Calculated properties

tetragonal Ga16Co3Y4 (P4/mmm) by r2SCAN meta-GGA => Drude plasma frequency 2.7 eV, Fermi-surface rms of the electron group velocity 0.57 ×10⁶ m/s, total DOS at the Fermi level (both spins) 0.15 per eV per atom, total e–ph coupling constant 0.16, transport electron-phonon coupling constant 0.17, phonon energy ħω where cumulative λtr(ω) reaches λtr/2 17 meV
hexagonal Bi2GaHf6 (P-62m) by PBEsol with spin–orbit coupling => SC transition temperature (mu star = 0.10) 0.00 K, SC transition temperature (mu star = 0.16) 0.00 K
tetragonal Bi2Ag2O2SeS (P4mm) by r2SCAN with spin–orbit coupling (remark: The undoped crystal's own electrons and holes change the coefficient by 10 μV/K or more up to 10¹⁸ per cm³ at 600 K and up to 10¹⁹ at 900 K, and the second set's often at heavier doping and lower temperature too. Those values, of which some even have their sign reversed, hang on the gap, and on giving electrons and holes the same relaxation time. r2SCAN usually makes a gap too narrow. HSE06 gives these bands a gap of 0.92 eV) => thermopower S (undoped, T = 300 K) -303 μV/K, thermopower S (undoped, T = 600 K) -190 μV/K, thermopower S (undoped, T = 900 K) -155 μV/K
cubic In4AsP3 (P-43m) by r2SCAN meta-GGA (remark: signs depend on the cell's orientation) => frequency-doubling coefficient d14 -96.0 pm/V